We ran HISS on Ge on Si's site next to N on Si's site in diamond cubic Si (space group Fd-3m) (net spin 1 μB at charge 0 and 0 μB at charge -1) (remark: such barriers missed their lab check, and real ones can be far lower) and found that its classical electron trapping barrier from configuration-coordinate potential energy curves, defect charge 0 before capture is 0.00 eV, its Marcus activation energy for electron capture by the defect in charge state 0 is 0.00 eV and its Eb (Marcus), hole capture, q = -1 is 0.64 eV.
We ran r2SCAN meta-GGA on the (H_i–v_Ga) defect complex in β-gallium oxide (space group C2/m) (on Ga bonded to 4 O at 1.84 Å on average, magnetization 1 μB per cell at charge +1 and 2 μB per cell at charge 0, not the lowest-energy form at charge +1) (remark: may be a broken-symmetry spin state; one charge is never the lowest (negative U); the spin is unsure; the carrier's state changes on the way, so the curve is extrapolated; from an extrapolated curve; such barriers missed their lab check, and real ones can be far lower) and found that its classical electron trapping barrier from configuration-coordinate potential energy curves, defect charge +1 before capture is 1.45 eV and its Marcus activation energy for electron capture by the defect in charge state +1 is 1.23 eV.
We ran DD-r2SCAN on the (Sc_Si–O_C) defect complex in 4H-silicon carbide (space group P63mc) (C_h–Si_k site pair, total magnetization 1 μ_B (q = 0) and 0 μ_B (q = -1)) (remark: from an extrapolated curve; such barriers missed their lab check, and real ones can be far lower) and found that its classical hole capture barrier at charge -1 from the configuration coordinate diagram is 2.48 eV.